Calculated properties

According to r2SCAN+rVV10, the removal of one surface atom as GeH(g) on initially bare Si0.5Ge0.5(100)-p(2×2) with buckled dimers after adsorption of 6.5 HF per nm² (1.23 nm² supercell) (remark: not checked against measurements; a rebuilt layer, which a real surface needn't reach; an upper bound; one random arrangement of the alloy) has a lowest-energy removal cost among the sites examined, any ligands taken off the surface of 4.94 eV. According to binary-encounter-Bethe (BEB) theory on G0W0 levels//ωB97X-D3(BJ), gaseous SiF3(SH) (name: trifluoro(sulfanyl)silane) (remark: this method missed its lab check) has a maximum total electron ionization cross section σ_max of 9.08 Å². At the r2SCAN with a full core hole level, an O atom (neighbours Ga at 1.81 Å (which has 4 O), Zn at 2.01 Å (3 O), In at 2.43 Å (6 O), In at 2.51 Å (6 O); 3.15 Å from the defect) at an O vacancy (charge 0; the missing O was bonded to 3 In and 1 Zn; nearest metals In at 1.7 Å, Zn at 1.8 Å, In at 2.1 Å, In at 2.6 Å and Zn at 3.5 Å) in amorphous InGaZnO_x (In/Ga/Zn molar ratio 2/1/2) (remark: such values missed their lab check; a learned potential made the glass) shows an O K-edge XANES onset shift (same atom, with defect minus without) of -0.23 eV and a centre-of-gravity shift of the O K-edge absorption spectrum with respect to the same atom in the defect-free cell of -0.40 eV. According to r²SCAN, vacancy-assisted hafnium migration in cubic niobium carbide NbC [Fm-3m] (substitutional on the Nb site, paired with V_Nb) has a Q_Bader(Hf), lowest-energy state of 2.04 e, a Hf magnetic moment in the lowest-energy configuration of 0 Bohr magnetons, a relaxation volume in the lowest-energy state of -0.9 Å3 and a nearest hafnium-carbon separation in the lowest-energy state of 2.26 angstrom. According to G0W0@r2SCAN + r2SCAN relaxation energies, the point defect Au(B) in c-BAs (remark: spin-orbit coupling matters here, and is left out; less sure for a partly filled d or f shell; not converged with the cell's size; not checked against measurements) has an ε(0/-1) − Ev of 1.05 eV. At the TASK level, an O vacancy near the interface of Al2O3 on In-terminated InP(001) (0.1 Å into the amorphous Al2O3 from interface 1, the upper cation-terminated (001) face of InP against Al2O3) (remark: one site in one model; includes a wider rearrangement of the stack; the same calculation in HSE06 missed its lab check) shows an E(0/-1) − EV, with EV of InP of 1.62 eV. At the LAK on r2SCAN geometries level, an H atom (neighbours Zn at 1.93 Å (which has 3 O), In at 1.97 Å (5 O), In at 2.04 Å (5 O); nearest O at 2.60 and 2.76 Å) at an O vacancy holding one H (charge +1; as H on metal; the missing O was bonded to 3 In and 1 Zn; nearest metals Zn at 2.0 Å, In at 2.1 Å, In at 2.2 Å, In at 2.8 Å and In at 3.5 Å) in non-crystalline In-Zn oxide of metal composition In:Zn = 2:1 (remark: such values missed their lab check, which had only other elements; a learned potential made the glass) shows a ²H quadrupolar coupling constant (C_Q) of -0.036 MHz and an asymmetry parameter of the nuclear quadrupole interaction of 0.89. At the detailed balance with unit sticking on optB88-vdW//rev-vdW-DF2 level, CH3CHCHC(CH3)O* on Al/Cu-terminated η2-CuAl(001), Miller indices in the b < c < a setting (remark: the same calculation in rev-vdW-DF2 missed its lab check on binding energies) shows a common logarithm of the desorption rate coefficient k_des in s⁻¹ at 200 °C of -12.2, a common logarithm of the desorption rate coefficient k_des in s⁻¹ at 300 °C of -6.8 and a common logarithm of the desorption rate coefficient k_des in s⁻¹ at 400 °C of -3.0. At the RPBE//rev-vdW-DF2 level, CH3 adsorbed on Ir(211) already carrying 12.8 F adatoms per square nanometre (supercell area of 1.09 nm²) (remark: the same calculation in rev-vdW-DF2 missed its lab check on clean surfaces; the layer rearranges into a higher form than its reference, and a lower one may exist) shows an Ead (negative = bound) of -1.15 eV and a ΔE_ads relative to the clean surface (positive = weaker adsorption) of 1.03 eV. At the PBEsol ΔSCF on HSE06 geometries level, an Al atom (bonded to 1 H at 1.64 Å and 3 O at 1.74 to 1.78 Å; bonded to the added H; 0.2 Å into the amorphous Al2O3 from the interface) at an O vacancy with added H (charge -1; 0.3 Å into the amorphous HfO2 from the interface) in a stack of HfO2 on Al2O3 (both amorphous) (remark: atoms' shifts narrowly missed their lab check; one small model of the interface; includes a wider rearrangement of the stack; the frozen core made Al's shifts 12% off in test molecules) shows an Al 2p CLS vs. the same atom with the defect absent of 0.04 eV, an Al 2p ΔBE, initial-state part (with defect minus without, same atom) of 0.25 eV and a ΔEB^final(Al 2p), screening term only, vs. the same atom without the defect of -0.21 eV. At the PBEsol on HSE06 geometries level, Ge(Si)–K(i) in low quartz (SiO2) (charge 0, spin 1/2, about C1 symmetry, nucleus: O with 2 Si at 1.60 to 1.63 Å, 4.32 Å from the atom with the most spin) (remark: this charge is never the stable one) shows an isotropic hyperfine parameter a for ¹⁷O of -6.82 MHz, an anisotropic ¹⁷O hyperfine coupling constant b (A∥ = a + 2b) of -2.11 MHz, a ¹⁷O nuclear quadrupole coupling e²Qq/h of -4.67 MHz and a site spin magnetisation (Voronoi-cell integration) of 0.013 electrons. At the r²SCAN level, Si(Ge)–V(Ge) in rutile GeO2 (charge state -2, C1 symmetry) shows a mean separation of the defect's silicon atom from 6 neighbouring oxygen atoms of 1.791 angstrom and a total spin magnetic moment of 2 Bohr magnetons. At the ωB97X-D3(BJ) level, the reactant complex of the gas-phase abstraction Al(CH3CH(CH3)O)(CH3)2 + NH2 → Al(CH3CH(CH3)O)(CH2)(CH3) + NH3 (S = 1/2) shows a ΔS(298 K, 1 bar) relative to separated reactants of -140.2 J/(mol K), an internuclear distance R(Al–N) of the additional bond between the two reactant fragments of 1.79 angstrom, an Al-N Mayer bond order (extra bond between the reactants) of 1.16, a Hirshfeld group charge Q of the atoms originating from the first reactant of 0.21 e and a total spin population on the atoms of the first reactant of 0.95. According to r²SCAN, Li/Ti co-substituted GaN in the layered hexagonal phase, kept flat, with cation-site fractions of 4.17% and 8.33%, respectively (fully relaxed, single Ga42Ti4Li2N48 SQS) (remark: not checked against measurements) has an energy above the wurtzite phase of 382.2 meV per formula unit. At the transition-state theory with Eckart tunneling on PW6B95-D3(BJ)//ωB97X-D3(BJ) level, the gas-phase abstraction Cu(P(CH3)3)(acac) + CH3 → Cu(P(CH2)(CH3)2)(acac) + CH4 (acac: acetylacetonate) (remark: not checked against measurements) shows a log₁₀[k∞(100 °C)/(cm³ molec⁻¹ s⁻¹)] of -17.9, a log₁₀[k∞(200 °C)/(cm³ molec⁻¹ s⁻¹)] of -17.1, a log₁₀[k∞(300 °C)/(cm³ molec⁻¹ s⁻¹)] of -16.6 and a log₁₀[k∞(400 °C)/(cm³ molec⁻¹ s⁻¹)] of -16.1. At the RPBE//rev-vdW-DF2 level, the reaction NiCp(NO)* → Ni(cyclo[CCHCHCHCH])(NO)* + H* on Ni-terminated δ-Ni2Si(100) (axes b < a < c) precovered with 22.9 Ni per nm² (1.05 nm² cell) (remark: the program warned about an electronic state) shows an activation energy from the adsorbed reactant of 1.13 eV, an ETS − E(gas-phase reactant) of -0.70 eV and an ETS(covered) − ETS(clean), both relative to the gas phase of -0.58 eV.